With HSE06, we obtain for the point defect F_S in Mg₆Se₅S (space group C2/m, monoclinic) a (+1/0) thermodynamic transition level above the valence band edge of 2.76 eV and a (+1/0) thermodynamic transition level below the conduction band edge of 0.01 eV.
Calculations on the point defect V_O in Na₂CaP₂S₆·8H₂O (space group C2/c, monoclinic) (crystallographic site 8f, atomic coordinates (0.18, 0.17, 0.82)) with HSE06 yield a (+2/0) thermodynamic transition level above the valence band edge of 0.96 eV and a (+2/0) thermodynamic transition level below the conduction band edge of 3.52 eV.